vdW-DF3-opt1 run on W7Ag in Cmmm, (010) surface, 8.9 Å film finished: workfunction = 4.89 eV
PBEsol run on V5Au in Cmmm, (100) surface, 6.5 Å film finished: workfunction = 4.89 eV
LDA run on RhPt2 in I41/amd, (001) surface, 11.6 Å film finished: workfunction = 5.81 eV
WC run on HfTa2MoC4 in C2/m, (010) surface plane, d_slab = 6.3 Å finished: workfunction = 4.11 eV
LDA run on SnGe3 in Imm2, (010) surface plane, 13.7 Å film with H-terminated surfaces finished: workfunction = 3.99 eV
mBEEF run on LaNi2Zn5 in Immm, (010) surface plane, d_slab = 7.2 Å finished: workfunction = 3.97 eV
PBEsol run on ErV2Ga4 in I4/mmm, (101) surface plane, d_slab = 4.0 Å finished: workfunction = 4.61 eV
PBEsol run on Ce2In in P63/mmc, (11-20) surface plane, d_slab = 10.7 Å finished: workfunction = 3.65 eV
optB86b-vdW run on TiV2C2 in Immm, (010) surface, 8.0 Å film finished: workfunction = 4.26 eV
HSE06 run on sodium ozonide (NaO3) in Imm2, (010) surface plane, d_slab = 10.8 Å finished: workfunction = 5.76 eV
LDA run on PtAl, (110) surface slab, thickness t ≈ 9 Å finished: workfunction = 4.94 eV
PBEsol run on Ta6Cr5Mn in Immm, (001) surface plane, d_slab = 13.0 Å finished: workfunction = 4.75 eV
LDA run on IrPd3 in I4/mmm, (100) surface plane, d_slab = 7.8 Å finished: workfunction = 5.61 eV
LDA run on Ti3AgS6 in R-3, (11-20) surface plane, d_slab = 5.8 Å finished: workfunction = 5.16 eV
r2SCAN+rVV10 run on CoPtCuAl5 in P4mm, (110) surface plane, d_slab = 6.0 Å (remark: doubtful) finished: workfunction = 4.70 eV
r2SCAN+rVV10 run on TaCo in P63/mmc, (10-10) surface plane, d_slab = 12.9 Å finished: workfunction = 4.55 eV
r²SCAN run on Ti3WCo2 in P4/mmm, (110) surface plane, d_slab = 8.6 Å finished: workfunction = 4.35 eV
r2SCAN+SOC run on TiMo2 in I4/mmm, (110) surface, 8.8 Å film finished: workfunction = 4.53 eV
PBEsol run on MnPt2Al in P4/mmm, (110) surface plane, d_slab = 12.1 Å (remark: not the ground state) finished: workfunction = 4.76 eV
r²SCAN run on Cu2Ru3O8 in C2/m, (100) surface plane, d_slab = 4.7 Å (remark: doubtful) finished: workfunction = 5.38 eV
HSE06 run on PdIn, (001) surface slab, thickness of about 10 Å, with substitution of the outermost In by Cd finished: workfunction = 4.39 eV
N12 run on PdCuSn2 in P-3m1, (11-20) surface plane, d_slab = 6.1 Å finished: workfunction = 3.82 eV
HSE06 run on Au2AgZn4 in R-3m, (10-11) surface plane, d_slab = 11.1 Å finished: workfunction = 3.98 eV
LDA run on H2P2ZrO6, F replacing O in a sheet, 1-in-18 replacement (remark: doubtful) finished: workfunction = 2.20 eV